* Cu3P in P-3m1, r2SCAN structure: PBEsol + Boltzmann transport with a constant mean free path (remark: the same calculation in r2SCAN missed its lab check; the lattice has imaginary phonons at 295 K in one or more functionals) apparent carrier density from the size of the mean Hall coefficient at 295 K 3.86 ×10²² cm⁻³, Hall mobility at 295 K per nm of mean free path 1.23 cm²/(V s)
* CaSi2 in I41/amd, r2SCAN structure: HSE06 + Boltzmann transport with a constant mean free path (remark: the same calculation in r2SCAN missed its lab check) apparent carrier density from the size of the mean Hall coefficient at 295 K 4.77 ×10²² cm⁻³, Hall mobility at 295 K per nm of mean free path 0.615 cm²/(V s)
* Mg-Ga compound MgGa₂ in P6₃/mmc, #194, r2SCAN lattice parameters and atomic positions: r2SCAN + Boltzmann transport with a constant mean free path (remark: this method missed its lab check) apparent carrier density from the size of the mean Hall coefficient at 295 K 1.37 ×10²² cm⁻³, Hall mobility at 295 K per nm of mean free path 2.63 cm²/(V s)
* zirconium nickel phosphide Zr₂NiP₂ in P6₃/mmc, #194, r2SCAN lattice parameters and atomic positions: r2SCAN + Boltzmann transport with a constant mean free path (remark: this method missed its lab check) apparent carrier density from the size of the mean Hall coefficient at 295 K 0.470 ×10²² cm⁻³, Hall mobility at 295 K per nm of mean free path 3.02 cm²/(V s)
* scandium ruthenium phosphide Sc₂Ru₁₂P₇ in P6̄, #174, r2SCAN lattice parameters and atomic positions: r2SCAN+SOC + Boltzmann transport with a constant mean free path (remark: the same calculation in r2SCAN missed its lab check; so anisotropic that a polycrystal's value can lie far from the mean) apparent carrier density from the size of the mean Hall coefficient at 295 K 1.12 ×10²² cm⁻³, Hall mobility at 295 K per nm of mean free path 2.02 cm²/(V s)
* palladium copper boride Pd₅Cu₅B₂ in F4̄3m, #216, r2SCAN lattice parameters and atomic positions: r2SCAN + Boltzmann transport with a constant mean free path (remark: this method missed its lab check; may not be converged; the bands' parts of the mean Hall coefficient nearly cancel, so unequal scattering could change even its sign) apparent carrier density from the size of the mean Hall coefficient at 295 K 3.14 ×10²² cm⁻³, Hall mobility at 295 K per nm of mean free path 0.881 cm²/(V s)
* TiSb2 in I4/mcm, r2SCAN structure: HSE06 + Boltzmann transport with a constant mean free path (remark: the same calculation in r2SCAN missed its lab check) apparent carrier density from the size of the mean Hall coefficient at 295 K 0.138 ×10²² cm⁻³, Hall mobility at 295 K per nm of mean free path 6.41 cm²/(V s)
* Hf3As2 in Pnma, r2SCAN structure, axes b < c < a: PBEsol + Boltzmann transport with a constant mean free path (remark: the same calculation in r2SCAN missed its lab check) apparent carrier density from the size of the mean Hall coefficient at 295 K 0.851 ×10²² cm⁻³, Hall mobility at 295 K per nm of mean free path 2.38 cm²/(V s)
* barium copper phosphide Ba₂Cu₃P₄ in Ibam, #72, r2SCAN cell and atomic positions, with b > a > c: HSE06 + Boltzmann transport with a constant mean free path (remark: the same calculation in r2SCAN missed its lab check) apparent carrier density from the size of the mean Hall coefficient at 295 K 0.632 ×10²² cm⁻³, Hall mobility at 295 K per nm of mean free path 3.30 cm²/(V s)
* Sr-Pd-In compound SrPdIn₂ in Cmcm, #63, r²SCAN geometry, a < c < b setting: HSE06 + Boltzmann transport with a constant mean free path (remark: the same calculation in r2SCAN missed its lab check) apparent carrier density from the size of the mean Hall coefficient at 295 K 4.97 ×10²² cm⁻³, Hall mobility at 295 K per nm of mean free path 0.678 cm²/(V s)
* Zr2InN in P63/mmc, r2SCAN structure: r2SCAN+SOC + Boltzmann transport with a constant mean free path (remark: the same calculation in r2SCAN missed its lab check) apparent carrier density from the size of the mean Hall coefficient at 295 K 1.88 ×10²² cm⁻³, Hall mobility at 295 K per nm of mean free path 1.80 cm²/(V s)
* yttrium bismuth oxide Y₂BiO₂ in I4/mmm, #139, r2SCAN lattice parameters and atomic positions: HSE06 + Boltzmann transport with a constant mean free path (remark: the same calculation in r2SCAN missed its lab check; may not be converged; so anisotropic that a polycrystal's value can lie far from the mean; numerically unsure, as it hardly conducts in one direction) apparent carrier density from the size of the mean Hall coefficient at 295 K 1.91 ×10²² cm⁻³
* Ir-In compound IrIn₂ in Fddd, #70, relaxed using the r2SCAN functional, a the shortest axis and c the longest: LAK + Boltzmann transport with a constant mean free path (remark: the same calculation in r2SCAN missed its lab check) apparent carrier density from the size of the mean Hall coefficient at 295 K 5.89 ×10²² cm⁻³, Hall mobility at 295 K per nm of mean free path 0.733 cm²/(V s)
* B1 HfN, r2SCAN lattice parameters and atomic positions: PBEsol + Boltzmann transport with a constant mean free path (remark: the same calculation in r2SCAN missed its lab check) apparent carrier density from the size of the mean Hall coefficient at 295 K 5.25 ×10²² cm⁻³, Hall mobility at 295 K per nm of mean free path 1.81 cm²/(V s)
* lead bismuth telluride Pb₂Bi₂Te₅ in P3̄m1, #164, r2SCAN lattice parameters and atomic positions: PBEsol + Boltzmann transport with a constant mean free path (remark: the same calculation in r2SCAN missed its lab check; without dispersion, so weakly bound layers or chains may lie too far apart; its Fermi surface is small, so slight doping could change this greatly; it has a gap, or nearly one, in some functional, so may be no metal; so anisotropic that a polycrystal's value can lie far from the mean) apparent carrier density from the size of the mean Hall coefficient at 295 K 0.115 ×10²² cm⁻³, Hall mobility at 295 K per nm of mean free path 1.85 cm²/(V s)
* YNiGa in Pnma, r2SCAN structure, axes b < a < c: HSE06 + Boltzmann transport with a constant mean free path (remark: the same calculation in r2SCAN missed its lab check) apparent carrier density from the size of the mean Hall coefficient at 295 K 2.13 ×10²² cm⁻³, Hall mobility at 295 K per nm of mean free path 1.79 cm²/(V s)
* beta-Ni₃Sb in Fm3̄m, #225, r2SCAN lattice parameters and atomic positions: r2SCAN+SOC + Boltzmann transport with a constant mean free path (remark: the same calculation in r2SCAN missed its lab check; the lattice has imaginary phonons at 295 K in one or more functionals) apparent carrier density from the size of the mean Hall coefficient at 295 K 46.1 ×10²² cm⁻³, Hall mobility at 295 K per nm of mean free path 0.199 cm²/(V s)
* Ge1 Hf1 Te1 in P4/nmm, #129, r2SCAN lattice parameters and atomic positions: r2SCAN + Boltzmann transport with a constant mean free path (remark: this method missed its lab check; so anisotropic that a polycrystal's value can lie far from the mean) apparent carrier density from the size of the mean Hall coefficient at 295 K 0.717 ×10²² cm⁻³, Hall mobility at 295 K per nm of mean free path 2.89 cm²/(V s)
* Li-Pd compound LiPd in P6̄m2, #187, r2SCAN lattice parameters and atomic positions: LAK + Boltzmann transport with a constant mean free path (remark: the same calculation in r2SCAN missed its lab check; so anisotropic that a polycrystal's value can lie far from the mean) apparent carrier density from the size of the mean Hall coefficient at 295 K 3.10 ×10²² cm⁻³, Hall mobility at 295 K per nm of mean free path 1.65 cm²/(V s)
* La-Rh-In compound LaRhIn₂ in Cmcm, #63, r²SCAN geometry, a < c < b setting: r2SCAN + Boltzmann transport with a constant mean free path (remark: this method missed its lab check; the bands' parts of the mean Hall coefficient nearly cancel, so unequal scattering could change even its sign) apparent carrier density from the size of the mean Hall coefficient at 295 K 4.84 ×10²² cm⁻³, Hall mobility at 295 K per nm of mean free path 0.650 cm²/(V s)
* Li-Pd compound Li₂Pd in P6/mmm, #191, r2SCAN lattice parameters and atomic positions: HSE06 + Boltzmann transport with a constant mean free path (remark: the same calculation in r2SCAN missed its lab check; the lattice has imaginary phonons at 295 K in one or more functionals; so anisotropic that a polycrystal's value can lie far from the mean) apparent carrier density from the size of the mean Hall coefficient at 295 K 2.97 ×10²² cm⁻³, Hall mobility at 295 K per nm of mean free path 1.66 cm²/(V s)
* barium zinc silicide BaZn₂Si₂ in I4/mmm, #139, r2SCAN lattice parameters and atomic positions: PBEsol + Boltzmann transport with a constant mean free path (remark: the same calculation in r2SCAN missed its lab check) apparent carrier density from the size of the mean Hall coefficient at 295 K 1.06 ×10²² cm⁻³, Hall mobility at 295 K per nm of mean free path 2.22 cm²/(V s)
* orthorhombic Mo₂C, r²SCAN geometry, a < c < b setting: r2SCAN+SOC + Boltzmann transport with a constant mean free path (remark: the same calculation in r2SCAN missed its lab check) apparent carrier density from the size of the mean Hall coefficient at 295 K 4.67 ×10²² cm⁻³, Hall mobility at 295 K per nm of mean free path 1.22 cm²/(V s)
* full-Heusler ScPt₂Sn, r2SCAN lattice parameters and atomic positions: HSE06 + Boltzmann transport with a constant mean free path (remark: the same calculation in r2SCAN missed its lab check; the lattice has imaginary phonons at 295 K in one or more functionals) apparent carrier density from the size of the mean Hall coefficient at 295 K 14.6 ×10²² cm⁻³, Hall mobility at 295 K per nm of mean free path 0.385 cm²/(V s)
* lanthanum rhodium phosphide LaRh₂P₂ in P4/nmm, #129, r2SCAN lattice parameters and atomic positions: PBEsol + Boltzmann transport with a constant mean free path (remark: the same calculation in r2SCAN missed its lab check; so anisotropic that a polycrystal's value can lie far from the mean) apparent carrier density from the size of the mean Hall coefficient at 295 K 1.10 ×10²² cm⁻³, Hall mobility at 295 K per nm of mean free path 3.03 cm²/(V s)
* Sb3 Se1 Zr5 in P6₃/mcm, #193, r2SCAN lattice parameters and atomic positions: HSE06 + Boltzmann transport with a constant mean free path (remark: the same calculation in r2SCAN missed its lab check) apparent carrier density from the size of the mean Hall coefficient at 295 K 3.08 ×10²² cm⁻³, Hall mobility at 295 K per nm of mean free path 0.969 cm²/(V s)
* Y-Mg-Cu compound YMgCu₄ in F4̄3m, #216, r2SCAN lattice parameters and atomic positions: LAK + Boltzmann transport with a constant mean free path (remark: the same calculation in r2SCAN missed its lab check) apparent carrier density from the size of the mean Hall coefficient at 295 K 11.5 ×10²² cm⁻³, Hall mobility at 295 K per nm of mean free path 0.409 cm²/(V s)
* rock-salt NbC in Fm3̄m, #225, r2SCAN lattice parameters and atomic positions: LAK + Boltzmann transport with a constant mean free path (remark: the same calculation in r2SCAN missed its lab check) apparent carrier density from the size of the mean Hall coefficient at 295 K 6.69 ×10²² cm⁻³, Hall mobility at 295 K per nm of mean free path 1.30 cm²/(V s)
* ZrAl3-type Pd₃Tl in I4/mmm, #139, r2SCAN lattice parameters and atomic positions: PBEsol + Boltzmann transport with a constant mean free path (remark: the same calculation in r2SCAN missed its lab check) apparent carrier density from the size of the mean Hall coefficient at 295 K 0.441 ×10²² cm⁻³, Hall mobility at 295 K per nm of mean free path 3.43 cm²/(V s)
* rhenium boride Re₇B₃ in P6₃mc, #186, r2SCAN lattice parameters and atomic positions: r2SCAN+SOC + Boltzmann transport with a constant mean free path (remark: the same calculation in r2SCAN missed its lab check) apparent carrier density from the size of the mean Hall coefficient at 295 K 6.28 ×10²² cm⁻³, Hall mobility at 295 K per nm of mean free path 0.589 cm²/(V s)
* NiAs-type ScTe, r2SCAN lattice parameters and atomic positions: HSE06 + Boltzmann transport with a constant mean free path (remark: the same calculation in r2SCAN missed its lab check; without dispersion, so weakly bound layers or chains may lie too far apart; so anisotropic that a polycrystal's value can lie far from the mean) apparent carrier density from the size of the mean Hall coefficient at 295 K 2.60 ×10²² cm⁻³, Hall mobility at 295 K per nm of mean free path 1.16 cm²/(V s)
* lithium zirconium selenide LiZrSe₂ in P3̄m1, #164, r2SCAN lattice parameters and atomic positions: r2SCAN + Boltzmann transport with a constant mean free path (remark: this method missed its lab check; the lattice has imaginary phonons at 295 K in one or more functionals; so anisotropic that a polycrystal's value can lie far from the mean) apparent carrier density from the size of the mean Hall coefficient at 295 K 2.30 ×10²² cm⁻³, Hall mobility at 295 K per nm of mean free path 1.53 cm²/(V s)